Computed values

Calculations on an m-HfO2 (100) slab in vacuum (P21/c, 6 cation layers) (-1.5% equibiaxial strain, adsorbate-free) with r2SCAN+rVV10 (remark: not checked against measurements) yield a bulk stress σxx at the same strain (x along the 5.11 Å in-plane cell edge, tension positive) of -7.64 GPa, an in-plane σ_bulk perpendicular to the 5.11 Å cell edge at the same strain (σ > 0 in tension) of -4.98 GPa, an unsigned in-plane shear stress of the strain-matched bulk in the direction of the 5.11 Å cell edge of 0.02 GPa, a tensile (+) or compressive (−) surface stress along the cell's 5.11 Å axis of 1.56 N/m, a diagonal component of the surface stress tensor perpendicular to the 5.11 Å lattice vector (tension taken as positive) of -0.53 N/m and an absolute in-plane shear surface stress parallel to the 5.11 Å cell edge of 0.01 N/m.